1. Ca2CoO2Br2 [I4/mmm]: r2SCAN+rVV10 formation energy from the elements -2.25 eV/atom
2. Th2GeO6 [Ccce]: GGA-PBEsol formation energy from the elements -3.19 eV/atom
3. Cu2In2TiS4 [P42/mcm]: r2SCAN+rVV10 formation energy from the elements -0.72 eV/atom
4. MgSn2F6 [Fdd2]: GGA-PBE formation energy from the elements -2.65 eV/atom